HSE06 predicts that the (112̄0) surface plane of Mg₂Pb₃S₃Se₂ in #160 (8.1 Å slab) (remark: doubtful: the cells may differ in a second way, such as a distortion that only some of them made, so their differences needn't come from the stated change) has a calculated minimum direct band gap of 2.553 eV. HSEsol predicts that the (010) surface plane of Hg₃STe₂ in #44 (6.7 Å slab) has a calculated minimum direct band gap of 1.468 eV. PBEsol+D3 gives the (010) surface of Na4TlI5 in Immm (9.9 Å film) a calculated minimum direct band gap of 3.326 eV. HSE06 predicts that RbMgBi in #129 has a calculated minimum direct band gap of 0.923 eV and a hole effective mass (harmonic mean over directions) of 0.437 m_0. r2SCAN+D4 predicts that BiIn₂GaS₆ in #11 has a calculated minimum direct band gap of 2.288 eV. PBEsol predicts that the (112̄0) surface plane of InGaAl₃P₅ in #160 (3.9 Å slab) has a calculated minimum direct band gap of 2.121 eV. HSE06 predicts that InGa₄As₅ in #119 has a calculated minimum direct band gap of 0.965 eV. Measurements on Ga0.8In0.2As (alloy, F-43m) find a band gap of 1.13 eV (film, 300 K, direct, epitaxial single crystal on (100) GaAs, n = 1e17 to 1e18 cm-3, electroreflectance). HISS gives the (100) surface of Pb4CdTe5 in C2/m (15.4 Å film) a calculated minimum direct band gap of 1.193 eV. HSE06 gives a thin film exposing the (100) face of BaZrN₂ (thickness of about 10 Å, with substitution of the outermost Ba by Pb) a calculated minimum direct band gap of 2.254 eV. HSE06+D3(BJ) predicts that a 2D form of GaSF in #160 (1-layer slab) has a calculated minimum direct band gap of 4.769 eV. HSE06 gives the (112̄0) surface plane of TiSiC₂ in #156 (9.7 Å slab) a calculated minimum direct band gap of 1.748 eV. HISS predicts that YBiO₄ in #13 has a calculated minimum direct band gap of 2.985 eV and a hole effective mass (harmonic mean over directions) of 2.527 m_0. HSE06 gives the (010) surface of CaZrO3 in Cmcm (5.2 Å film) a calculated minimum direct band gap of 2.801 eV. HSE06+D3 predicts that a 2D form of Y₂GeCl₂ in #164 (1-layer slab) has a calculated minimum direct band gap of 1.097 eV. HISS predicts that Bi₂Sb₂S₃Se₃ in #26 has a calculated minimum direct band gap of 1.786 eV and a hole effective mass (harmonic mean over directions) of 0.703 m_0. HSE12s gives a sheet of Hf5Se6Te4 in Cm (2 layers) a calculated minimum direct band gap of 0.391 eV. HSE06+D3 gives a 2D form of Mg₂Al₂S₂Se₃ in #164 (1-layer slab) a calculated minimum direct band gap of 2.578 eV. HSE06 predicts that the (11-20) surface of Cd5S4Se in R-3m (3.8 Å film) has a calculated minimum direct band gap of 1.879 eV. HSE06 predicts that the (001) surface plane of AlVO₄ in #12 (6.0 Å slab) has a calculated minimum direct band gap of 4.012 eV. HSE03+SOC predicts that the (100) surface of CuInS2 in Pnma (6.4 Å film) has a calculated minimum direct band gap of 2.065 eV. Experiment gives bulk CuInS2 (chalcopyrite, I-42d) a band gap of 1.5 eV. HSE06 predicts that Al₆PAs₅ in #5 has a calculated minimum direct band gap of 2.095 eV and a hole effective mass (harmonic mean over directions) of 0.270 m_0. SCAN predicts that Mg4CdTe5 in R3m has a calculated minimum direct band gap of 2.055 eV. HISS gives the (001) surface plane of SnO₂ in #62 (5.6 Å slab) a calculated minimum direct band gap of 3.917 eV. Measurements on bulk SnO2 (tetragonal, P42/mnm) find a band gap of 3.6 eV. HSE06 predicts that the (101̄0) surface plane of InGeO₃ in #162 (18.5 Å slab) has a calculated minimum direct band gap of 2.567 eV.